First-principles data

According to DFT (PBEsol), neutral V_C in ordered Hf0.5Ti0.5C [R-3m, No. 166] (28 atoms per supercell, pure elements as reference) (remark: doubtful: it includes the strain energy of another functional's geometry) has a defect formation energy of 0.99 eV.

According to DFT (PBEsol), a neutral Sb vacancy (next to 3 Al and 1 In) in InAlSb2 [R3m] (28-atom cell, from the pure elements) has a defect formation energy of 3.03 eV.

At the SevenNet-0 (machine-learned potential) level, a neutral Mo vacancy in TaMoS3Te [P3m1] (24-atom cell, from the pure elements) (remark: doubtful: it includes the strain energy of another functional's geometry) shows a defect formation energy of 5.21 eV.

According to DFT (PBEsol), neutral V_In (site 5 of 5) in In5NP2As2 [Cm, No. 8] (30 atoms per supercell, pure elements as reference) has a defect formation energy of 3.44 eV.

According to PBE+D3(BJ), neutral V_As in K2GeAs2 [Ibam, No. 72] (30 atoms per supercell, pure elements as reference) (remark: doubtful: it includes the strain energy of another functional's geometry) has a defect formation energy of 1.45 eV.

At the PBE+D3(BJ) level, a neutral W vacancy (site 1 of 4) in W4S3Se5 [P3m1] (36-atom cell, from the pure elements) shows a defect formation energy of 4.86 eV.

At the DFT (PBE) level, neutral V_Sb in a sheet of antimony telluride (Sb2Te3) (Te-rich limit, 35-atom supercell) shows a defect formation energy of 1.43 eV.

At the MACE-MPA-0 (machine-learned potential) level, neutral Si_Hf (site 1 of 2) in Hf2ZrSi3N8 [P1, No. 1] (28 atoms per supercell, pure elements as reference) shows a defect formation energy of 2.25 eV.

At the DFT (PBE) level, a neutral In-on-Ga antisite (site 2 of 3) in InGa3O6 [Cm] (30-atom cell, from the pure elements) shows a defect formation energy of 1.38 eV.

According to PBE+D3(BJ), neutral H_i in ordered GaTe0.25Se0.5S0.25 [P3m1, No. 156] (32 atoms per supercell, pure elements as reference) has a defect formation energy of 1.71 eV.

At the SevenNet-l3i5 (machine-learned potential) level, neutral V_Ti in orthorhombic perovskite barium titanate (30 atoms per supercell, pure elements as reference) shows a defect formation energy of 13.58 eV.

At the BLYP level, a neutral C vacancy (next to 1 Hf, 2 Nb and 3 Ta) in HfTa2NbC4 [C2/m] (32-atom cell, from the pure elements) (remark: doubtful: it includes the strain energy of another functional's geometry) shows a defect formation energy of 0.66 eV.

According to DFT (PBEsol), neutral V_Ga (site 2 of 3) in ordered Ga1.5Al0.5O3 [R3, No. 146] (40 atoms per supercell, pure elements as reference) has a defect formation energy of 9.25 eV.

According to DFT (PBEsol), neutral V_O in wulfenite (lead molybdate) (24 atoms per supercell, pure elements as reference) has a defect formation energy of 5.24 eV.

According to DFT (PBE), neutral H_i in ScInAlN3 [P3m1, No. 156] (24 atoms per supercell, pure elements as reference) has a defect formation energy of 1.93 eV.

According to MACE-MPA-0 (machine-learned potential), neutral Al_Sc in ordered YSc0.5Al0.5N2 [R-3m, No. 166] (32 atoms per supercell, pure elements as reference) has a defect formation energy of 2.69 eV.

At the DFT-LDA level, neutral V_Zn (next to 1 S and 3 Se) in ordered ZnS0.5Se0.5 [R3m, No. 160] (28 atoms per supercell, pure elements as reference) (remark: doubtful: it includes the strain energy of another functional's geometry) shows a defect formation energy of 3.57 eV.

At the DFT (PBEsol) level, neutral V_Al in ordered In1.5Al0.5O3 [R3, No. 146] (40 atoms per supercell, pure elements as reference) shows a defect formation energy of 12.71 eV.

According to MACE-MPA-0 (machine-learned potential), neutral Pt_Se (site 3 of 3) in SnPtSSe3 [P3m1, No. 156] (24 atoms per supercell, pure elements as reference) (remark: doubtful: it includes the strain energy of another functional's geometry) has a defect formation energy of 0.86 eV.

At the DFT (PBEsol) level, neutral In_Si in In2SiS [R3m, No. 160] (28 atoms per supercell, pure elements as reference) (remark: doubtful: it includes the strain energy of another functional's geometry) shows a defect formation energy of 0.81 eV.

At the PBE+D3(BJ) level, neutral Se_i in ordered SnS1.5Se0.5 [P-1, No. 2] (24 atoms per supercell, pure elements as reference) shows a defect formation energy of 1.74 eV.

According to DFT-LDA, neutral V_C (site 2 of 5) in Sn2Si4C5Ge [P3m1, No. 156] (36 atoms per supercell, pure elements as reference) (remark: doubtful: it includes the strain energy of another functional's geometry) has a defect formation energy of 2.85 eV.

According to MACE-MPA-0 (machine-learned potential), a neutral Zn vacancy (11-fold site) in Cu5Zn8 [I-43m] (26-atom cell, Zn-rich) has a defect formation energy of 0.61 eV.

According to DFT-LDA, a neutral Si-on-Sn antisite (site 2 of 2) in GeSi2C2Sn [P3m1] (36-atom cell, from the pure elements) (remark: doubtful: it includes the strain energy of another functional's geometry) has a defect formation energy of -1.53 eV.

At the DFT (PBEsol) level, neutral V_Ti (next to 2 C and 4 N) in Ti4CN3 [Pm-3m, No. 221] (32 atoms per supercell, pure elements as reference) shows a defect formation energy of 5.25 eV.

According to DFT (PBE), neutral Hf_Al in Hf4AlN3 [P6_3/mmc, No. 194] (48 atoms per supercell, pure elements as reference) (remark: doubtful) has a defect formation energy of 1.16 eV.

According to PBE+D3(BJ), a neutral Bi vacancy in K2AgBi [Cmcm] (32-atom cell, from the pure elements) (remark: doubtful: it includes the strain energy of another functional's geometry) has a defect formation energy of 2.59 eV.

At the PBE+D3 level, neutral In_Al (site 1 of 2) in In2AlN3 [P3m1, No. 156] (36 atoms per supercell, pure elements as reference) (remark: doubtful: it includes the strain energy of another functional's geometry) shows a defect formation energy of 2.10 eV.

At the PET-OMAD-S (machine-learned potential) level, neutral V_P in ordered InP0.5As0.5 [P-4m2, No. 115] (32 atoms per supercell, pure elements as reference) shows a defect formation energy of 2.24 eV.

According to MACE-MPA-0+D3(BJ) (machine-learned potential), neutral Zr_Hf (site 2 of 2) in ordered Hf0.75Zr0.25O2 [I-42m, No. 121] (24 atoms per supercell, pure elements as reference) has a defect formation energy of 0.63 eV.

According to MACE-MPA-0+D3(BJ) (machine-learned potential), neutral V_Ga in ordered In0.25Ga0.25Al0.5N [Pmm2, No. 25] (32 atoms per supercell, pure elements as reference) has a defect formation energy of 7.52 eV.

According to WC, a neutral K vacancy (site 1 of 3) in K6Si2O7 [P21/c] (30-atom cell, from the pure elements) (remark: doubtful: it includes the strain energy of another functional's geometry) has a defect formation energy of 3.78 eV.